Computed values

1. CoNiTi2O6 (R3), +3.6% uniaxial strain along [0001]: r2SCAN (remark: not the ground state) volume 10.3 Å³/atom
2. GeSb₂S₄ (R3m), +4.5% uniaxial deformation along [11-20]: LDA E_strain 9.740 meV atom⁻¹, uniaxial stress σ (positive in tension) 3.087 GPa
3. RbSnBr₂I (P4/mmm): MS2 directionally averaged hole effective mass (harmonic mean) 0.049 mₑ
4. GeSb₂Te₄, freestanding sheet: WC calculated bandgap energy 0.75 eV
5. Mn₂CuAl (Pmmm), shear strain of +1.5% between the [010] and [100] directions: MACE-MPA-0 (machine-learned potential) E_strain 1.055 meV atom⁻¹, tangential stress 1.728 GPa
6. Rh (Fm-3m): r2SCAN DOS within ~0.2 eV of EF 1.264 states/eV per atom, Fermi velocity averaged over the Fermi surface 6.304 10⁵ m/s, Tm 1962 K [experiment: melting point 2236 K (IPTS-68 scale)]
7. alpha-SnSe (Pnma), (100) biaxial strain, ε∥ = -2.4%, ε⊥ = 0: PBE0@PBE (remark: doubtful) calculated bandgap energy 1.28 eV [experiment: unstrained SnSe (B29, Pnma): band gap 0.88 eV]
8. Li2AgSbO4 (P-6m2): r2SCAN DOS within ~0.2 eV of EF 0.230 states/eV per atom
9. ZrSiO4 (I41/amd), +0.5% biaxial strain in the (100) plane: PBEsol directionally averaged hole effective mass (harmonic mean) 2.351 mₑ, E_strain 0.750 meV atom⁻¹, mean in-plane stress (negative in compression) 2.568 GPa
10. Re₂MoO₉ (Cmmm): PBE (remark: doubtful) DOS within ~0.4 eV of EF 0.311 states/eV per atom
11. Rb2PdI6 (Fm-3m): HSE06+D3(BJ) calculated direct band gap 0.392 eV
12. In2O3 (C2/m), -0.5% uniaxial strain along [001]: PBEsol E_strain 0.219 meV atom⁻¹, uniaxial stress σ (positive in tension) -0.616 GPa